Calculated properties

formula  symmetry  system  theory  remark  result
orthorhombic Ba2PbF6  Immm  -  PBEsol  -  polycrystalline shear wave velocity 2.039 km/s; elastic Debye temperature θ_D 257.4 K
KNaHg2Br6  R-3  (11-20) surface, 14.2 Å film  EV93  -  ionization potential (IP) 6.4 eV
rhombohedral SrInB2O6  R-3  neutral O self-interstitial, calculated in a cell of 40 atoms  LDA  doubtful: the average over energy may be far from the value at the Fermi level itself, and can even change the other way  DOS within ~0.4 eV of E_F 0.470 states/eV per atom
cubic YPdAuIn  F-43m  neutral Au on the Pd site, calculated in a cell of 32 atoms  r2SCAN+SOC  -  DOS within ~0.4 eV of E_F 0.455 states/eV per atom
Sc2Pt5Zn  -  (100) slab, slab thickness of about 8 Å, indexed in the ordered cell, Pt atoms nearest the surface replaced with Ir  HSE06  -  work function Φ 4.0 eV
TiCoGe  P63mc  -  HSE06  doubtful: it includes the strain energy of another functional's geometry  E_f -0.4 eV per atom
SnGe2Si9  Cm  Pb substituting for Sn, 1 in 4  MACE-MPA-0 (machine-learned potential)  -  substitution energy 0.8 eV
In6Sn  R-3  -  PBEsol  -  DOS within ~0.2 eV of E_F 0.459 states/eV per atom; G_Hill 6.13 GPa; Young's modulus (Voigt–Reuss–Hill average) 17.59 GPa; elastic tensor component C11 56.78 GPa; elastic tensor component C12 41.17 GPa; elastic tensor component C13 33.62 GPa
monoclinic Sc3GeTe2  C2/c  Si incorporated on the Ge sublattice, substituted fraction x = 1/6  r²SCAN  -  a-axis lattice constant 7.145 angstrom; b lattice parameter 12.19 angstrom; lattice constant c 7.035 angstrom; average distance from the impurity site to the 6 nearest atoms 2.731 angstrom; lattice volume change on a per-atom basis -0.077 %
tetragonal Hf2MnIr  P4/mmm  -  r²SCAN  -  computed band gap 0.0 eV
KMo6S8  R-3  -  r²SCAN  -  DOS within ~0.4 eV of E_F 0.557 states/eV per atom
cubic ScIrCoSn (110) surface  F-43m  4.4 Å thin film  r2SCAN+rVV10  doubtful  DOS within ~0.2 eV of E_F 0.548 states/eV per atom